Calculated properties

Crystal  Case  Theory  Remark  Result
the reaction Ru(Cp)* → Ru* + (Cp)* on Al-terminated RuAl(100) precovered with 7.4 Al per nm²  1.07 nm² cell  optB88-vdW//rev-vdW-DF2  this method puts whole depositions too far uphill  ΔE of reaction with adsorbates at infinite separation 1.45 eV
Si(100)-(2×1):Cl with one Cl on each dimer atom  etch step (*Si)2(*SiCl)SiCl + Br(g) → Si-Br-Si, with the radical bridging the two atoms whose bond has parted (Br• breaking the Si-Si dimer bond), surface unit cell of 1.18 nm²  r²SCAN+rVV10  not checked against measurements; its electronic state is in doubt; other bonds change too; without the halogen atom's spin-orbit coupling  reaction energy from the separated reactants to the product -0.98 eV
α-cristobalite SiO2(101) with 4.9 single silanols per nm²  etch step (*CH2)SiF(CH3)2 + HF(g) + NH3(g) → *CH3 + NH3(g) + SiF2(CH3)2(g) (HF breaking the last Si-C back bond, with NH3 as the proton's relay), 1.63 nm² cell  HSE06-D3(BJ)//r²SCAN+rVV10  not checked against measurements  energy of the separated products relative to the separated reactants -1.00 eV; energy of the adsorbed products relative to the separated reactants -2.11 eV; ΔE for desorbing both volatile reaction products 1.11 eV
reaction N2H4* → 2 NH2* on Ru(0001) precovered with 2.0 tmm per nm²  1.02 nm² cell, tmm: trimethylenemethane  RPBE//rev-vdW-DF2  not checked against measurements  ΔE of reaction with adsorbates at infinite separation -1.81 eV
Y2O3 glass  reaction Y-O + HCl → Y-Cl + H-O of one molecule with one Y-O bond, one scissile bond of 2.19 Å selected for a low-lying transition state, with 6 O around the target Y and 3 Y around the leaving O, whose other bonds are at 113° and 124° to it  rev-vdW-DF2 on r²SCAN+rVV10 geometries  the same calculation in r2SCAN+rVV10 missed its lab check on reaction energies; a learned potential made the glass; other bonds change too; the search is unsure in glasses with a metal; the molecule falls apart with no barrier; the attacked bond doesn't fully break  E(product) − E(empty glass) − E(free molecule) -0.95 eV
dissociation of adsorbed CH2C(O)CHCHCHCH into adsorbed CH2C(O)CHCHCHC and H on Pt(111)  -  RPBE//rev-vdW-DF2  not checked against measurements  ΔE of reaction with adsorbates at infinite separation 0.42 eV
organosilicate glass (SiCOH) with CH2 as a quarter of its bridges (modelled as Si32C16O48H32)  reaction Si-C + CH3OH → Si-OCH3 + H-C of one molecule with one Si-C bond, at one 1.86 Å bond picked for a low transition state, with the attacked Si bonded to 3 O and 1 C, and the leaving C to 2 H and 2 Si at angles of 110°, 110° and 112° to the bond  rev-vdW-DF2 on r²SCAN+rVV10 geometries  the same calculation in r2SCAN+rVV10 missed its lab check on reaction energies; the glass is a bond-switching model  E(product) − E(empty glass) − E(free molecule) -0.71 eV
decomposition of surface-bound SiH4 to surface-bound SiH3 and H on Mo(321) with 7.2 coadsorbed Cl atoms per nm²  1.11 nm² surface supercell  optB88-vdW//rev-vdW-DF2  not checked against measurements; an adsorbed state may be short-lived; it may split as it lands  ΔE of reaction with adsorbates at infinite separation -1.40 eV
Al(CH3CH(CH2)CH3)F_ads → Al(CH3CH(CH2)CH3)_ads + F_ads on Al-terminated D023-ZrAl3(110)  -  RPBE//rev-vdW-DF2  this method puts whole depositions too far uphill  ΔE of reaction with adsorbates at infinite separation 0.17 eV
CH3C(CH2)N* dissociation to CH3CN* and CH2* on the Si-terminated CoSi2(111) surface at a precoverage of 5.4 N nm⁻²  1.12 nm² surface supercell  r²SCAN+rVV10//rev-vdW-DF2  not checked against measurements; the surface itself rearranges; the layer rearranges into a lower form than its reference; the layer has a lower arrangement that the search missed; may include a further rebuilding of the surface; the layer is metastable  ΔE of reaction with adsorbates at infinite separation 1.62 eV
phosphosilicate glass with one P to eight Si (modelled as Si32P4O74)  reaction P=O + HCl → P(Cl)-OH of one molecule with one P=O bond, lowest found in a search over such bonds  PBE0-D3(BJ) on r²SCAN+rVV10 geometries  the same calculation in r2SCAN+rVV10 missed its lab check on reaction energies; the glass is a bond-switching model  E(product) − E(empty glass) − E(free molecule) 0.70 eV
the reaction cyclo[C(CHO)CHCHCHCH]* + O* → cyclo[C(CO)CHCHCHCH]* + OH* on Rh(100)  -  rev-vdW-DF2  not checked against measurements  ΔE of reaction with adsorbates at infinite separation 0.04 eV
the reaction CH3CCH3* → CH3CCH2* + H* on Mo/Si-terminated tetragonal MoSi2(110)  -  r²SCAN+rVV10//rev-vdW-DF2  not checked against measurements  ΔE of reaction with adsorbates at infinite separation 0.01 eV
the reaction Si2Cl6* → 2 SiCl3* on Si-terminated C54-TiSi2(111) precovered with 8.8 Si per nm²  1.36 nm² cell  RPBE//rev-vdW-DF2  not checked against measurements  ΔE of reaction with adsorbates at infinite separation -0.96 eV
a-Si:H (10% H, H12Si108 cell)  reaction Si-H + NH3 → Si-NH2 + H2 of one molecule with one Si-H bond, one typical site, bond length 1.5 Å, first shell of attacked Si: H 1.50 Å, Si 2.33 Å, Si 2.35 Å, Si 2.48 Å, first shell of leaving H: 1 Si  PBE0-D3(BJ) on r²SCAN+rVV10 geometries  the same calculation in r2SCAN+rVV10 missed its lab check on reaction energies; a learned potential made the glass; some cells of the glass have a lower form  reaction energy ΔE (from the isolated molecule and bare glass, byproduct released as gas, negative if favorable) -0.05 eV
clean AlN(11-20) surface  reaction Zn(C2H5)2(g) → ZnC2H5* + C2H5* (dissociative adsorption; ZnC2H5 goes to the N atom and C2H5 to the Al atom) at two bonded surface atoms (bare Al and bare N), 1.07 nm² surface cell  RPBE//r²SCAN+rVV10  not checked against measurements; the path is probably at a poor site  reaction energy relative to the separated reactants -0.33 eV